DFT results

Crystal & Space group & Case & Functional & Remark & Result \\
\hline
GeGa$_2$Te$_4$ & R-3m & - & LDA & - & average DOS within approximately ±0.2 eV of the Fermi level 0.475 states/eV per atom \\
rutile VO2 & P42/mnm & - & PBEsol & - & average DOS within approximately ±0.2 eV of the Fermi level 0.851 states/eV per atom \\
Ru2Rh & C2/c & +2.4% uniaxial strain along [001], other dimensions held & r2SCAN & - & average DOS within approximately ±0.2 eV of the Fermi level 0.887 states/eV per atom; strain-induced change in total energy 12.06 meV per atom; σ (uniaxial, tension positive) 11.90 GPa \\
GeCuTe2 & P4/mmm & - & r2SCAN & doubtful & average DOS within approximately ±0.2 eV of the Fermi level 0.547 states/eV per atom; Fermi velocity averaged over the Fermi surface 5.529 10⁵ m/s \\
ordered AgGaSe$_{1.5}$Te$_{0.5}$ & P3m1 & - & PBE+D3 & doubtful & average DOS within approximately ±0.2 eV of the Fermi level 0.220 states/eV per atom \\
niobium(II) sulfide & P-6m2 & - & PBEsol & - & average DOS within approximately ±0.2 eV of the Fermi level 0.595 states/eV per atom; Fermi velocity averaged over the Fermi surface 5.865 10⁵ m/s; arithmetic mean of the Voigt and Reuss shear moduli 108.5 GPa; Young's modulus (Voigt–Reuss–Hill average) 275.6 GPa; elastic stiffness c11 304.4 GPa; elastic stiffness c12 123.6 GPa \\
Ag$_2$CuSn & Pmm2 & uniaxial [001] strain of -1% & LDA & - & average DOS within approximately ±0.2 eV of the Fermi level 0.251 states/eV per atom \\
Zr$_4$Al$_3$ & P6/mmm & (0001)-plane biaxial strain: +2.4%, cell clamped out of plane & PBE & - & average DOS within approximately ±0.2 eV of the Fermi level 0.507 states/eV per atom; strain-induced change in total energy 16.63 meV per atom; direction-averaged in-plane stress σ$_{ip}$ (positive for tension) 5.673 GPa \\
WSn$_2$S$_6$ & P-3m1 & - & rVV10 & - & average DOS within approximately ±0.2 eV of the Fermi level 0.210 states/eV per atom \\
SnReS$_4$ & P-6m2 & uniaxial [1-100] strain of -1.5% & optB88-vdW & - & average DOS within approximately ±0.2 eV of the Fermi level 0.367 states/eV per atom \\
ZrAlN$_2$ & P-3m1 & - & LDA (VWN) & - & average DOS within approximately ±0.2 eV of the Fermi level 0.248 states/eV per atom \\
Ti$_2$WCu$_3$ & P3m1 & at 15 GPa & PBEsol & - & average DOS within approximately ±0.2 eV of the Fermi level 0.951 states/eV per atom \\
CuZnCl$_4$ & P-4m2 & - & PBE+D3(BJ) & - & average DOS within approximately ±0.2 eV of the Fermi level 0.600 states/eV per atom; spin polarisation near the Fermi level -53.16 %; maximum site-projected spin moment 0.469 μB \\
Ta3Nb3Sn2 & Pmm2 & +2% uniaxial strain along [100], other dimensions held & LDA & - & average DOS within approximately ±0.2 eV of the Fermi level 1.262 states/eV per atom \\
trigonal Ni1 Pt1 Ru1 Si6 & P3m1, #156 & - & PBE & - & average DOS within approximately ±0.2 eV of the Fermi level 0.264 states/eV per atom \\
ordered BaHfSe$_{1.5}$Te$_{1.5}$ & P-6m2 & - & LDA+SOC & - & average DOS within approximately ±0.2 eV of the Fermi level 0.269 states/eV per atom \\